crystal & system & method & remark & energy to split into adsorbed clusters of 3 and 2 atoms [eV] \\
\hline
Ru_5 cluster on monolayer MoS$_{2}$ & most stable cluster geometry obtained, surface reaction not included & PBEsol & the same calculation in r2SCAN+rVV10 missed its lab check; rests on an intact structure that is metastable against reacting with the surface & 2.01 \\